First-principles data

Compound  Case  Functional  Remark  Result
clean Mo(110) surface  Si atom (bonded to 2 H and 2 N, and to 4 Mo of the surface) of intact adsorbed SiH2(NEt2)2, adsorbed at an areal density of 0.65/nm²  r²SCAN+rVV10  at best metastable, as a reacted form is lower  minimum bond distance r_min(Si–H) 1.67 angstrom; distance from Si to its farthest bonded H neighbor 1.68 angstrom; bond length d(Si-N) 1.81 angstrom; distance from Si to the nearest surface Mo atom 2.49 angstrom; longest Si–Mo bond length to the surface 2.89 angstrom; vertical position with respect to the top non-H surface atom prior to adsorption 1.9 angstrom
the reaction Rh(CH2CHCH2)3* → Rh(CH2CHCH2)2(CH2CHCH)* + H* on Rh(111) precovered with 1.9 CH2CHCH2 per nm²  1.57 nm² cell  harmonic transition-state theory on rev-vdW-DF2  this method missed its lab check on clean surfaces' barriers; the barrier may be far too high, as the path may not begin at the reactant's lowest pose; may be too fast, as any rise to the separated fragments isn't counted  log10 of the forward rate constant in s⁻¹ at 200 °C 3.9; log10 of the forward rate constant in s⁻¹ at 300 °C 5.6; log10 of the forward rate constant in s⁻¹ at 400 °C 6.9
gaseous NbF4(NHtBu)  name: (tert-butylamido)tetrafluoroniobium  r²SCAN-D4//ωB97X-D3(BJ)  not checked against measurements  vertical ionization potential 9.73 eV; EA_v 0.84 eV; adiabatic electron affinity Eea 1.42 eV; vertical detachment energy of the anion 1.84 eV
SiO2 on Si0.5Ge0.5(001) strained to Si  Si dangling bond (backed by two Si and one Ge, a model of the Pb1 centre) near the interface, 1.0 Å into the Si0.5Ge0.5 from interface 1, total charge -1, reaction: Si-H → H in one of that atom's back bonds  r2SCAN  one path at one site in one model; the bonds that change differ from those named; the same calculation in HSE06 missed its lab check  energy of the final state relative to the neutral passivated site alone and an electron at the conduction edge of Si0.5Ge0.5 2.08 eV
a 3-atom Bi cluster on W(110), with half a layer of O in threefold hollows (2×1)  lowest form found, unreacted with the surface  PBEsol  the same calculation in r2SCAN+rVV10 missed its lab check  energy gain per atom on clustering of isolated adatoms (positive if clustering is favourable) -0.03 eV; reaction energy for cluster(N) → cluster(N−1) + isolated adatom, all adsorbed -0.02 eV; Eb/n relative to isolated gas-phase atoms (positive = bound) 3.32 eV
clean Ta(110) surface  C atom (bonded to 3 H and N; one of 6 alike) of intact adsorbed HfCp(NMe2)3, adsorbed at an areal density of 0.81/nm²  PBEsol ΔSCF on r²SCAN+rVV10 geometries  its lab check passed, but had no case like this; partly dissociated, with a bond stretched by over 18%  C 1s binding energy (referenced to the Fermi level, calibrated to one measured line) 285.65 eV
amorphous In-Ga-Zn-O (In:Ga:Zn = 1:3:6)  O atom (bonded to 1 Ga and 2 Zn; to 1 Ga and 3 Zn without the defect; 2.73 Å from the defect) at an O vacancy (charge 0; the missing O was bonded to 1 Ga and 3 Zn; nearest metals Ga at 1.6 Å, Zn at 1.7 Å, Zn at 1.8 Å, Zn at 2.7 Å and Zn at 3.0 Å)  LAK on r²SCAN geometries  such values missed their lab check; a learned potential made the glass  ¹⁷O QCC (C_Q) 3.02 MHz
layered hexagonal (held flat) GaN with Zn on 25% of the cation sites and Sn on 25% of the cation sites  stress-free, one quasi-random Ga24Zn12Sn12N48 cell  HSE06 on r²SCAN+rVV10 geometries  not checked against measurements  VBM relative to wurtzite, aligned at the anions 0.17 eV; conduction band minimum relative to that of the wurtzite phase, anion-aligned 0.05 eV
gaseous Co(CO)(NO)(NMe3)  name: carbonyl(nitrosyl)(trimethylamine)cobalt  ωB97X-D3(BJ)  -  q_Hirshfeld(Co) 0.06 e; Hirshfeld partial charge on the carbonyl (CO) ligand -0.08 e; net Hirshfeld charge of the nitrosyl ligand -0.27 e; sum of Hirshfeld atomic charges over the trimethylamine ligand 0.28 e
amorphous indium gallium oxide with an atomic In:Ga ratio of 1:2  Ga atom (neighbours O at 1.83, 1.88 and 1.91 Å; H at 1.52 Å; nearest metal Ga at 3.09 Å; 1.52 Å from the defect) at interstitial H (charge -1; as H on metal; nearest metals Ga at 1.5 Å, Ga at 2.8 Å, Ga at 3.0 Å, Ga at 3.3 Å and In at 3.4 Å)  r²SCAN ΔSCF  not checked against measurements; a learned potential made the glass; usually not the lowest form at this charge; without the cell's charged background, about 0.2 eV higher per unit of positive charge  Ga 2p core-level binding energy shift relative to the Ga average in the defect-free film -0.40 eV
V_As–F complex near the interface of Al2O3 with As-terminated GaAs(001)  interface 1 (Al2O3 on the upper As-terminated GaAs(001) face), 0.7 Å into the GaAs  HSE06  one site in one model; includes a wider rearrangement of the stack; the defect moves or rebonds away from this site; its depth differs with its charge; not checked against measurements  passivation reaction energy relative to F2 molecules, with the Fermi level at GaAs midgap (negative if exothermic) -5.51 eV; ΔE_pass for HF → 1/2 H2 passivation (exothermic < 0), EF at midgap of GaAs -2.60 eV
amorphous In-Ga-Zn-O (In:Ga:Zn = 2:1:3)  In atom (bonded to 5 O; 2.29 Å from the defect) at an O vacancy (charge +2; the missing O was bonded to 3 In and 1 Zn; nearest metals In at 2.3 Å, In at 2.3 Å, In at 2.4 Å, Zn at 2.8 Å and Zn at 3.3 Å)  LAK on r²SCAN geometries  such values missed their lab check, which had only other elements; a learned potential made the glass  ¹¹⁵In quadrupole coupling C_Q (eQV_zz/h) 274 MHz